| Formula | Space group | System | Functional | Remark | Result |
|---|---|---|---|---|---|
| Sc2NbZn | P4/mmm | - | PBEsol+DMFT | - | highest long-lived on-site d-electron moment in the paramagnetic (PM) phase 0.139 μB; max. instantaneous d moment 1.802 μB |
| Sr3Cu2O5 | Immm | - | PBEsol+DMFT | doubtful: the run may have ended in a false, metastable or unconverged electronic or spin state | highest long-lived on-site d-electron moment in the paramagnetic (PM) phase 0.389 μB; max. instantaneous d moment 0.825 μB; mass enhancement m*/m 3.178 |
| Ta4FeP | P4/mcc | neutral V(Fe), supercell size: 24 atoms | PBEsol+DMFT | - | highest long-lived on-site d-electron moment in the paramagnetic (PM) phase 0.217 μB; max. instantaneous d moment 1.750 μB |
| HfRhCoGa | F-43m | (110) slab, slab thickness = 6.5 Å | PBEsol+DMFT | - | highest long-lived on-site d-electron moment in the paramagnetic (PM) phase 0.230 μB; max. instantaneous d moment 1.448 μB; mass enhancement m*/m 1.216 |
| HfZrVTe6 | R3 | - | PBEsol+DMFT | - | highest long-lived on-site d-electron moment in the paramagnetic (PM) phase 1.863 μB; max. instantaneous d moment 2.453 μB; mass enhancement m*/m 2.721 |
| Cu3CoSe4 | P-43m | - | PBEsol+DMFT | - | highest long-lived on-site d-electron moment in the paramagnetic (PM) phase 0.680 μB; max. instantaneous d moment 1.636 μB; mass enhancement m*/m 1.413 |
| L21 MnIr2Ga | - | - | PBEsol+DMFT | - | highest long-lived on-site d-electron moment in the paramagnetic (PM) phase 3.701 μB; max. instantaneous d moment 3.845 μB |
| ZrCoSi | P4/nmm | (100) slab, slab thickness = 13.0 Å | PBEsol+DMFT | - | highest long-lived on-site d-electron moment in the paramagnetic (PM) phase 0.154 μB; max. instantaneous d moment 1.398 μB; mass enhancement m*/m 1.160 |
| Co4Pt3Ni | Immm | (010) surface, 5.6 Å film | PBEsol+DMFT | - | highest long-lived on-site d-electron moment in the paramagnetic (PM) phase 1.712 μB; max. instantaneous d moment 1.934 μB |
| hexagonal CrSi2 | - | - | PBEsol+DMFT | - | highest long-lived on-site d-electron moment in the paramagnetic (PM) phase 0.033 μB; max. instantaneous d moment 1.817 μB |
| Ni6Zn2C | Fm-3m | (111) slab, slab thickness = 12.5 Å | PBEsol+DMFT | - | highest long-lived on-site d-electron moment in the paramagnetic (PM) phase 0.088 μB; max. instantaneous d moment 1.006 μB; mass enhancement m*/m 1.341 |
| Sc2NiAl8 | P4/mmm | - | PBEsol+DMFT | - | highest long-lived on-site d-electron moment in the paramagnetic (PM) phase 0.014 μB; max. instantaneous d moment 0.946 μB |
| Fe2SN3 | Pm | - | PBEsol+DMFT | - | highest long-lived on-site d-electron moment in the paramagnetic (PM) phase 0.698 μB; max. instantaneous d moment 1.687 μB; mass enhancement m*/m 2.111 |
| Co2FeSi | Fm-3m | Rh substituting for Co, 1 in 16 | PBEsol+DMFT | - | highest long-lived on-site d-electron moment in the paramagnetic (PM) phase 2.510 μB; max. instantaneous d moment 2.719 μB |
| NiAsS | Pca21 | (010) surface, 5.6 Å film | PBEsol+DMFT | - | highest long-lived on-site d-electron moment in the paramagnetic (PM) phase 0.276 μB; max. instantaneous d moment 1.061 μB; mass enhancement m*/m 1.489 |
| WMnFeAl | F-43m | neutral Al vacancy, 32-atom cell | PBEsol+DMFT | - | highest long-lived on-site d-electron moment in the paramagnetic (PM) phase 0.435 μB; max. instantaneous d moment 1.901 μB |
| VWN2 | P3m1 | Mn(V) (site 3 of 3), on 1 of 12 sublattice sites | PBEsol+DMFT | - | highest long-lived on-site d-electron moment in the paramagnetic (PM) phase 3.477 μB; max. instantaneous d moment 3.717 μB |
| MgRu4FeGa2 | P4/mmm | Si substituting for Ga (14-fold site), 1 in 8 | PBEsol+DMFT | not the ground state | highest long-lived on-site d-electron moment in the paramagnetic (PM) phase 2.351 μB; max. instantaneous d moment 2.650 μB |
| SnZnCrSe4 | Imma | - | PBEsol+DMFT | - | highest long-lived on-site d-electron moment in the paramagnetic (PM) phase 3.623 μB; max. instantaneous d moment 3.796 μB |
| Fe15Ni | Pm-3m | - | PBEsol+DMFT | - | highest long-lived on-site d-electron moment in the paramagnetic (PM) phase 2.018 μB; max. instantaneous d moment 2.472 μB |
| BaMn2PAs | I4mm | Al(Mn), on 1 of 10 sublattice sites | PBEsol+DMFT | - | highest long-lived on-site d-electron moment in the paramagnetic (PM) phase 3.802 μB; max. instantaneous d moment 3.913 μB |
| MoIr3Al2 | P4/mmm | - | PBEsol+DMFT | - | highest long-lived on-site d-electron moment in the paramagnetic (PM) phase 0.163 μB; max. instantaneous d moment 1.777 μB; mass enhancement m*/m 1.085 |
| WP2 | C2/m | vanadium atom occupying a W lattice site, x_V = 16.7% | PBEsol+DMFT | - | highest long-lived on-site d-electron moment in the paramagnetic (PM) phase 0.244 μB; max. instantaneous d moment 1.809 μB |
| ScMnPt2 | I4/mmm | (100) slab, slab thickness = 8.2 Å | PBEsol+DMFT | - | highest long-lived on-site d-electron moment in the paramagnetic (PM) phase 4.176 μB; max. instantaneous d moment 4.237 μB |